MoTaS4 (space group P-6m2), neutral S vacancy (next to 3 Ta), 24-atom cell, from the pure elements by LDA (remark: doubtful: it includes the strain energy of another functional's geometry) → formation energy E_f 3.3 eV